r²SCAN predicts that the 13 O atoms (those within 4 Å of the defect) at an O vacancy (charge 0; the missing O was bonded to 3 Ga; nearest metals Ga at 1.7 Å, Ga at 1.7 Å, Ga at 2.1 Å, Ga at 3.1 Å and Ga at 3.2 Å) in amorphous Ga2O3 (remark: not checked against measurements; a learned potential made the glass) has a mean initial-state O 1s binding-energy shift (relative to the same atoms without the defect) of -0.03 eV. ωB97M-V//r2SCAN+rVV10 gives GaMe3 adsorbed on GaN(0001), with H on three in four of the top Ga atoms (coverage 0.95 per nm², reacted: split into GaC2H6 (on H) and CH3 (on Ga), 1 Ga-C bond opened) (remark: not checked against measurements; the slab has an unscreened polarization field; other products may be lower) a reactive adsorption energy from the gas (negative if exothermic) of -1.96 eV. r2SCAN+rVV10 on rev-vdW-DF2 geometries predicts that an ordered monolayer of the alcohol C10H5F17O (R-OH → RO* + H*, R = 1H,1H,2H,2H-perfluorodecyl, H* on a surface anion) on bare rutile SnO2(110) (1.86 molecules per nm², 2 per cell) (remark: this kind of calculation missed its lab check; sensitive to the slab's thickness; such changes were mostly too negative) has a change in work function on coating (the step in the vacuum level, with no band bending) of -1.00 eV. harmonic transition-state theory on r2SCAN+rVV10//rev-vdW-DF2 gives the reaction SiH3Cl* → SiH2Cl* + H* on Ru/Si-terminated CsCl-type RuSi(110) precovered with 6.2 CO per nm² (0.97 nm² cell) (remark: the same calculation in rev-vdW-DF2 missed its lab check on clean surfaces' barriers) a log10 of the backward rate constant in s⁻¹ (300 °C, per site at unit coverages) of 3.5 and a log10 of the reaction probability per collision from the gas (300 °C, if the layer doesn't block it) of 0.0. PBEsol on r2SCAN+rVV10 geometries gives a free-standing (001) film of 6 cation layers cut from monoclinic (P21/c) HfO2 (2×1 cell, bare, doped with 1 Nb for Hf and 1 N for O per 53 Å² cell, dopants in the middle layers) (remark: not checked against measurements) a solution energy (taking up monoclinic NbON and giving off monoclinic HfO2) of 0.572 eV per Nb and a magnitude of the change on doping in the vacuum-level step of 0.12 eV. PBEsol + Landauer transport predicts that Mo at the Σ5 (310)[001] symmetric tilt grain boundary in bcc W (replacing W, 1.26 solute atoms per nm²) (remark: the same calculation in r2SCAN missed its lab check on pure metals' clean boundaries; may not be converged) has a specific resistance added to the clean boundary's of -0.010 fΩ m², a specific resistance of 1.01 fΩ m², a mean electron reflection probability of 49.1 % and a Landauer conductance per area of 0.4843 ×10¹⁵ S/m². optB88-vdW//rev-vdW-DF2 gives AlCp adsorbed on Al/Ru-terminated RuAl(110) (remark: the same calculation in rev-vdW-DF2 missed its lab check on binding energies; an adsorbate's ring lies on the surface, and has nearly left its metal) a harmonic free energy of adsorption at 10 Pa (200 °C) of -1.48 eV, a harmonic free energy of adsorption at 10 Pa (300 °C) of -1.20 eV and a harmonic free energy of adsorption at 10 Pa (400 °C) of -0.92 eV. HSE06 predicts that substitutional erbium on the magnesium site in rutile magnesium fluoride (Δμi = 0 for all elements, relative to the elemental phases) (remark: a lower state may be missing; the guest's 4f shell is frozen; not checked against measurements) has a formation energy with Fermi level in mid gap of -1.65 eV, a most stable charge with Fermi level in mid gap of 1 e, a formation energy with Fermi level at valence band top (charge +1) of -6.38 eV, a formation energy with Fermi level at valence band top (charge 0) of 2.46 eV and a formation energy with Fermi level at valence band top (charge -1) of 11.87 eV. r2SCAN with semicore states gives an O atom (bonded to 4 In at 2.14 to 2.19 Å) in a-InGaZnO (In:Ga:Zn = 10:1:1) (quenched structure 5, no defects) (remark: such values missed their lab check; a learned potential made the glass) a quadrupole coupling C_Q of ¹⁷O of 2.52 MHz. r²SCAN gives an O atom (bonded to 3 In and 1 Ga; 3.15 Å from the defect) at an O vacancy with one H 2.8 Å away (charge -1; as H on metal; the missing O was bonded to 2 In and 2 Ga; the metals nearest to the vacant site are In at 1.8 Å, Ga at 1.9 Å, In at 2.2 Å, Ga at 2.5 Å and Ga at 3.6 Å) in amorphous In-Ga mixed oxide with a molar In-to-Ga ratio of 2:1 (remark: not checked against measurements; a learned potential made the glass; metals trap two of the electrons, and in HSE06 such forms are almost never as stable as charge +1; includes a lasting rearrangement of the glass; without the cell's charged background, about 0.2 eV higher per unit of positive charge; with the core hole its sign may differ) an initial-state O 1s binding-energy shift (relative to its element's mean in the defect-free film) of 0.55 eV and an initial-state O 1s binding-energy shift (relative to the same atom without the defect) of 0.04 eV. HSE06 predicts that an O vacancy in the interfacial region of orthorhombic HfO2(100) on amorphous SiO2 (depth 0.7 Å in o-HfO2 (from interface 1), 2-fold Hf-coordinated site) (remark: one site in one model; this method missed its lab check) has a vertical level above valence band of orthorhombic HfO2 (charge +1 to 0) of 5.99 eV, a relaxation energy after the vertical transition (charge +1 to 0) of 1.09 eV, a vertical level above valence band of orthorhombic HfO2 (charge 0 to +1) of 3.71 eV, a relaxation energy after the vertical transition (charge 0 to +1) of 1.18 eV and a mass-weighted displacement ΔQ between the charge states (+1/0) of 4.4 amu^½ Å. r2SCAN+rVV10 predicts that a gain peak (mostly the antisymmetric C-H stretch of CH3 bonded to In; the lower in wavenumber of 2 such) in the infrared difference spectrum (after less before, reacting groups only, field normal to the surface, 20 cm-1 line width) of the step O-H* + InMe3 → O-InMe2* + CH4 on HfO2(-111) (monoclinic, hydroxylated, terminal OH 2.3/nm², bridging OH 2.3/nm²) (1.3 nm² per periodic cell) (remark: not checked against measurements; noisy force constants; the product may have lower forms) has an infrared intensity gained (per cell, as that of one line of the same height) of 9.6 km/mol. PBEsol on r2SCAN geometries predicts that dissolved Li in Ta4N5 (space group I4/m) (rich limits set by the pure elements or spontaneous vacancies, ignoring other compounds) (remark: not checked against measurements; this route is in doubt) has an equilibrium activation energy of diffusion as an interstitial, from its most stable site (Ta-rich) of 5.77 eV and an equilibrium activation energy of diffusion as an interstitial, from its most stable site (N-rich) of 6.58 eV. PBEsol ΔSCF on r2SCAN+rVV10 geometries gives a surface Rh atom (bonded to 9 Rh, and to 2 C of the adsorbate; 0.2 Å above the adsorbate-free surface's top heavy atom) beside intact adsorbed RuCp2 on bare Rh(111) (coverage 1.01 per nm²) (remark: its lab check passed, but had no case like this; partly dissociated, with a bond stretched by over 18%; at best metastable, as a reacted form is lower) a core-level Rh 3d5/2 binding energy (from the Fermi level, calibrated to one measured line) of 307.11 eV and a core-level Rh 3d5/2 binding-energy shift (relative to the substrate's own line) of -0.10 eV. RPBE//rev-vdW-DF2 gives the reaction Ir(hfac)* + O* → Ir(CF3C(O)CC(CF3)O)* + OH* on Ir(100) (hfac: hexafluoroacetylacetonate) an activation barrier from the separately adsorbed reactants of 0.87 eV. rev-vdW-DF2 predicts that subsurface interstitial Cl under the Ru(10-11) surface (1.5 Cl atoms/nm², most stable site 2.15 to 4.3 Å deep) (remark: metastable, as a structure with a displaced host atom lies over 1 eV lower) has a largest displacement of a host atom of 0.40 Å and a strain energy of the host lattice of 3.37 eV. TASK on r2SCAN geometries predicts that InAlP2 (space group P-4m2) with 12.5% of the Al atoms replaced by Ge (1.4×10²¹ cm⁻³) (ordered alloy, periodically repeated neutral dopants, lattice constants fixed at the undoped r2SCAN values, no SOC) (remark: not checked against measurements) has a calculated mean energy of the minority-spin impurity band in the gap (above the valence band edge) of 2.32 eV, a calculated bottom of the minority-spin impurity band in the gap (above the valence band edge) of 2.04 eV, a calculated top of the minority-spin impurity band in the gap (above the valence band edge) of 2.43 eV, a filling of the minority-spin impurity band in the gap of 1 %, a share on Ge of the minority-spin impurity band in the gap of 30 % and a share on Ge's neighbors of the minority-spin impurity band in the gap of 44 %. DD-PBE0 on r2SCAN geometries predicts that interstitial W in a-Si:H with 10 at.% H (+2 charge state, Fermi level at the middle of the gap, averaged over supercells using the most stable site in each) (remark: not checked against measurements; a learned potential made the glass; charge or spin leaves the guest in some cells; an electronic state is unsure) has a solution energy (against a free W atom) of -7.07 eV. r²SCAN predicts that an N dangling bond (backed by two Si) with added H near the interface of SiO2 on Si3N4 (model 2) (a-Si3N4 side of interface 1, d = 5.1 Å) (remark: one site in one model; a lower structure may be missing; not checked against measurements) has a binding energy (positive if bound) relative to a free H atom (charge 0 before and after) of 4.85 eV, a binding energy (positive if bound) relative to a free H atom (Fermi level at the VBM of amorphous Si3N4) of 4.85 eV, a binding energy (positive if bound) relative to a free H atom (Fermi level at mid-gap of amorphous Si3N4) of 3.59 eV and a binding energy (positive if bound) relative to a free H atom (Fermi level at the CBM of amorphous Si3N4) of 1.81 eV. PBEsol + non-self-consistent spin-orbit coupling on rescaled r2SCAN geometries predicts that an unsupported (10-10) film with a thickness of 3.11 nm, made of rhenium (space group No. 194) (26 atomic planes, top and bottom Re-terminated and truncated 0.80 Å above the next plane, [0001] transport at 300 K) (remark: not checked against measurements) has a ballistic conductance per width of 31.9 G₀/nm, a ballistic conductance per cross-sectional area of 0.800 ×10¹⁵ S/m², a ratio to the bulk's ballistic conductance per area of 0.804 and a ratio to the bulk's conductivity (at the same constant relaxation time) of 0.548. r2SCAN molecular dynamics predicts that the recoil ejection of F from the surface of initially bare Si(100), with buckled dimers (p(2×2)), then modified (added F: 16.9 per nm²) (kick along the outward normal to the F atom, which has 1 F-Si bond to the surface and is outermost, 1.18 nm² cell at 0 K, one trajectory after a recoil of 4.419 eV) (remark: may be off, as the trajectory didn't conserve energy well) has an angle of its flight from the normal (as the F3Si comes clear) of 28 degrees, a kinetic energy of its lateral motion (as the F3Si comes clear) of 0.09 eV, a kinetic energy of its rotation and vibration (as the F3Si comes clear) of 0.74 eV, a kinetic energy of the slab (as the F3Si comes clear) of 0.37 eV and a largest displacement in the slab (as the F3Si comes clear) of 0.99 Å. r2SCAN ΔSCF predicts that the silicon-carbon pair (Si_In–C_P) in indium phosphide (charge 0, atom: In with 1 C at 2.30 Å and 3 P at 2.59 to 2.63 Å, 2.3 Å from the defect) (remark: such values missed their lab check, which had only other elements; one k-point can split like atoms by about 0.3 eV) has a core-level In 3d binding-energy shift (relative to the perfect crystal) of -0.04 eV, an initial-state part of the In 3d shift (relative to the perfect crystal) of -0.07 eV and a final-state (screening) part of the In 3d shift (relative to the perfect crystal) of 0.03 eV. ωB97M-V/SMD//B3LYP-D4 predicts that the breaking of the Si-O bond of Si(OH)3-OH with HF as the aqueous etchant (explicit solvation by 6 further H2O, 1 mol dm⁻³ etchant, by an associative mechanism) (remark: this method missed its lab check) has a Gibbs energy of the reactant complex relative to the separated reactants (25 °C) of 15.3 kJ/mol, a Gibbs energy of the first transition state relative to the separated reactants (Si-F forms, 25 °C) of 57.7 kJ/mol, a Gibbs energy of the first intermediate relative to the separated reactants (adduct, 25 °C) of 37.9 kJ/mol, a Gibbs energy of the second intermediate relative to the separated reactants (adduct, 25 °C) of 19.5 kJ/mol, a Gibbs energy of the third transition state relative to the separated reactants (Si-O breaks, 25 °C) of 22.7 kJ/mol and a Gibbs energy of the product complex relative to the separated reactants (25 °C) of -3.4 kJ/mol. HSE06 on r2SCAN geometries predicts that an O atom (bonded to 4 Zn; 3.05 Å from the defect) at an O vacancy (charge +2; the missing O was bonded to 2 In and 2 Zn; nearest metals Zn at 2.2 Å, In at 2.5 Å, Zn at 2.6 Å, In at 2.6 Å and Zn at 3.3 Å) in amorphous In-Zn mixed oxide with a molar In-to-Zn ratio of 1:2 (remark: such values missed their lab check; a learned potential made the glass) has a quadrupole coupling C_Q of ¹⁷O of -3.06 MHz.